Computed values

compound  system  functional  remark  core-level Hf 4f7/2 binding energy (from the vacuum level of the adsorbate-free surface, calibrated to one measured line) [eV]
α-cristobalite SiO2(101) with 4.9 single silanols per nm²  Hf atom (in Cl3GeH2HfO3; bonded to O and 3 Cl, and to O of the surface) of the adsorbed product of the step Ge-O-H* + HfCl4 → Ge-O-HfCl3* + HCl (earlier: GeCl4 binds at O-H and loses Cl as HCl, then H2O replaces the grafted group's Cl with OH, releasing HCl (three times)), coverage 0.61 per nm²  PBEsol ΔSCF on r2SCAN+rVV10 geometries  its lab check passed, but had no case like this; its calibration, in a metal, may not carry over; the product may have lower forms; less sure for a transition metal in a compound  22.70